Calculated properties

When the (11-20) face of hexagonal BiFS (P6<sub>3</sub>mc) (film 6.0 angstroms in thickness) is calculated with HSE06, the surface formation energy is 0.38 J/m2.
We ran PBEsol on the (11-20) face of rhombohedral LaPSZn (R-3m) (film 10.8 angstroms in thickness) and found that its surface formation energy is 0.54 J/m2.
We ran PET-OMat-S (machine-learned potential) on the (11-20) face of rhombohedral AuCoIn<sub>2</sub>Sb<sub>2</sub> (R-3m) (film 8.9 angstroms in thickness) and found that its surface formation energy is 0.59 J/m2.
We ran HSE06 on the (001) face of orthorhombic GePt<sub>4</sub>Y (Pmma) (film 13.7 angstroms in thickness) (remark: doubtful: it includes the strain energy of another functional's geometry) and found that its surface formation energy is 0.96 J/m2.
When the (001) surface of La2Sb (P4/nmm) (9.0 Å film) is calculated with r²SCAN+SOC (remark: doubtful: it includes the strain energy of another functional's geometry), the surface formation energy is 0.69 J/m2.
We ran LDA on the (110) face of monoclinic ordered InAs<sub>0.4</sub>Sb<sub>0.6</sub> (C2/m) (film 7.8 angstroms in thickness) (remark: doubtful: it includes the strain energy of another functional's geometry) and found that its surface formation energy is 0.48 J/m2.
When the (110) face of tetragonal AgCu<sub>2</sub>Pt (P4/mmm) (film 7.9 angstroms in thickness) is calculated with PBEsol, the surface formation energy is 1.74 J/m2.
When the (010) face of orthorhombic AlAu<sub>2</sub> (Cmc2<sub>1</sub>) (film 13.3 angstroms in thickness) is calculated with PET-OMat-S (machine-learned potential), the surface formation energy is 1.04 J/m2.